Formula  System  Theory  Remark  Result
F in place of one Sc atom 4.8 Å below the Sc-terminated ScSi(010) surface  axes c < a < b, F relaxes off the site  rev-vdW-DF2  -  height of F above the clean surface's top atoms -3.87 Å; displacement of F from the lattice site 2.20 Å; distance from F to the nearest Sc 2.16 Å; distance from F to the nearest Si 2.53 Å; Bader charge of F -0.85 e; largest displacement of a host atom 0.22 Å
gaseous GeCl3(OPh)  name: trichloro(phenoxy)germane  ωB97X-D3(BJ)  -  shortest Ge-Cl distance (center to ligand) 2.103 Å; longest Ge-Cl distance (center to ligand) 2.114 Å; Ge-O distance 1.752 Å; smallest Cl-Ge-Cl angle 109 degrees; largest Cl-Ge-Cl angle 110 degrees; smallest Cl-Ge-O angle 106 degrees
wurtzite AlN with Yb on 8.33% of the cation sites  stress-free, one quasi-random Al44Yb4N48 cell, single domain  r²SCAN+rVV10  this method missed its lab check  piezoelectric constant d33 7.3 pm/V; piezoelectric constant d31 -3.0 pm/V; piezoelectric constant d15 -2.8 pm/V; piezoelectric constant d33,f of a clamped film (along c) 5.22 pm/V
the gas-phase dissociative ionization e⁻ + InF2 → InF⁺ + F + 2 e⁻  -  PBE0-D3(BJ)//ωB97X-D3(BJ)  not checked against measurements  thermochemical threshold energy at 0 K 12.44 eV